DFT results

* Cu substituting for In, with extra H, close to the interface of amorphous Al2O3 with bixbyite-type In2O3(001), 3.7 Å inside the bixbyite In2O3 layer, measured from interface 1: TASK (remark: one site in one model; shallow levels aren't counted) lowest-energy charge state when the Fermi level lies at the valence band edge of bixbyite In2O3 1 e, net charge of the most stable defect state when E_F coincides with E_C of bixbyite In2O3 0.00 e